DFT results

rhombohedral Ce$_2$Rh$_3$Al (R$\bar{3}$m) was studied in r²SCAN (remark: doubtful: a missing or small moment may come from starting with too little spin, or none), where its second-order elastic constant C$_{44}$ equals 16.00 GPa.

Within SevenNet-l3i5 (machine-learned potential), Rb2K2CdBi2 (R-3m) is found to have a formation energy of -0.39 eV atom⁻¹.